Calculated properties

Task: estimate the optB86b-vdW on r²SCAN geometries result for Pd diffusing by the vacancy mechanism in ruthenium monosilicide [Pm-3m, No. 221] (substitutional on the Si site, paired with V_Si) (remark: not checked against measurements; activation energies built on it missed their lab check).
Answer: barrier to long-range 3D migration 2.87 eV and highest saddle-point energy for solute jumps, relative to the most stable solute–vacancy pair 2.87 eV

Task: estimate the HSE result for a Be-for-Mo substitution (Be_{Mo}) in rhombohedral molybdenum disulfide (remark: a lower state may be missing).
Answer: (0/−1) defect level above the top of the valence band 0.28 eV, (0/−1) defect level below the bottom of the conduction band 1.01 eV, (−1/−2) defect level above the top of the valence band 0.75 eV and (−1/−2) defect level below the bottom of the conduction band 0.55 eV

Q: What does ωB97X-D3(BJ) give for gaseous MnCp(CO)(SMe2)⁻ (quartet, in loosely held pieces, anion of: carbonyl(cyclopentadienyl)(dimethyl sulfide)manganese) (remark: a ground state's spin is unsure)?
A: The shortest Mn–C interatomic distance is 1.778 Å and the Mn–S interatomic distance is 4.812 Å.

Q: What does ωB97X-D3(BJ) give for gaseous As(NEtMe)2(OH)⁺ (doublet, cation of: bis(ethylmethylamino)(hydroxy)arsine)?
A: The shortest distance from the central arsenic atom to a ligand nitrogen atom is 1.770 Å, the longest As(center)–N(ligand) distance is 1.999 Å, the As–O interatomic distance is 1.764 Å, the N-As-N bond angle is 95 degrees, the minimum N-As-O angle is 90 degrees and the ∠(N–As–O)_max is 100 degrees.

Q: What does HSE give for an O dangling bond (backed by one Si) with added F near the interface of SiO2 on Si(001) (model 2) (3.8 Å into the amorphous SiO2 from interface 2) (remark: one site in one model; shallow levels aren't counted; a lower structure may be missing; the passivant doesn't stay bonded at the defect; the defect moves or rebonds away from this site; its depth differs with its charge)?
A: The thermodynamically stable charge state across the entire band gap of Si is -1 e.

Task: estimate the transition-state theory on RPBE with r²SCAN+rVV10's prefactor result for a single W adatom at a close-packed step of Pt(100) (remark: the same calculation in r2SCAN+rVV10 missed its lab check on barriers; the adatom is metastable, as it's lower once it enters or rearranges the surface).
Answer: jump rate per path over the step edge to the lower terrace at 25 °C 1.6e-23 s⁻¹, jump rate per path over the step edge to the lower terrace at 100 °C 2.1e-16 s⁻¹, jump rate per path over the step edge to the lower terrace at 250 °C 2.5e-08 s⁻¹ and jump rate per path over the step edge to the lower terrace at 400 °C 0.00078 s⁻¹

Q: What does r²SCAN on HSE06 geometries give for Sc on Zr's site next to Ta on Zr's site in monoclinic ZrO2 [P21/c] (charge -1, spin 1/2, about C1 symmetry, nucleus: Zr with 7 O at 2.05 to 2.28 Å, 3.45 Å from the atom with the most spin) (remark: not checked against measurements)?
A: The ⁹¹Zr nuclear quadrupole coupling constant (NQCC) is -22.7 MHz.

Task: estimate the HSE06 on r²SCAN+rVV10 geometries result for wurtzite AlN co-doped with Mg (8.33% of cation sites) and Si (8.33% of cation sites) ((0001) film, equibiaxial strain +3%, one SQS realization (Al₄₀Mg₄Si₄N₄₈), lowest unconstrained path found for polarization switching in 48 f.u.).
Answer: calculated band-gap energy (at the transition state) 4.21 eV

Task: estimate the G0W0@ωB97X-D3(BJ)//ωB97X-D3(BJ) result for gaseous B(NH3) (name: ammineboron) (remark: not checked against measurements).
Answer: binding energy of occupied level 1, counted from the highest, with levels of like energy grouped 6.0 eV, binding energy of occupied level 2, counted from the highest, with levels of like energy grouped 8.1 eV, binding energy of occupied level 3, counted from the highest, with levels of like energy grouped 9.2 eV, binding energy of occupied level 4, counted from the highest, with levels of like energy grouped 16.5 eV, binding energy of occupied level 5, counted from the highest, with levels of like energy grouped 19.1 eV and binding energy of occupied level 6, counted from the highest, with levels of like energy grouped 30.4 eV

Q: What does HISS give for Pt on Si's site near the interface of pseudomorphic Si0.75Ge0.25 on Si(001) (2.1 Å deep in Si₀.₇₅Ge₀.₂₅, measured from interface 1, 4-fold coordinated by Si) (remark: one site in one model; one charge is only metastable)?
A: The trap energy ET − EV for the +2/+1 transition, with respect to the Si₀.₇₅Ge₀.₂₅ valence band is -0.19 eV and the trap energy ET − EV for the -1/-2 transition, with respect to the Si₀.₇₅Ge₀.₂₅ valence band is 1.19 eV.

Task: estimate the TASK result for an O vacancy near the interface of amorphous La2O3 on amorphous SiO2 (4.6 Å into the amorphous SiO2 from interface 2, at a site bonded to 2 Si) (remark: one site in one model; includes a wider rearrangement of the stack; not converged with the cell's size; the same calculation in HSE06 missed its lab check).
Answer: disproportionation energy U_eff for 2 D^q → D^(q+1) + D^(q−1), q = 0 5.28 eV

Q: What does HSE06 ΔSCF on r²SCAN+rVV10 geometries give for a Cl atom (bonded to Ta, and to Ti of the surface; one of 2 alike) of intact adsorbed TaCl5 on pristine (101) facet of anatase TiO₂ (adsorbed at a surface density of 0.86 × 10¹⁴ per cm²) (remark: not checked against measurements)?
A: The Cl 2p3/2 binding energy shift with respect to the mean Cl bonded to Ta in the free TaCl₅ molecule (5 atoms) is -1.95 eV.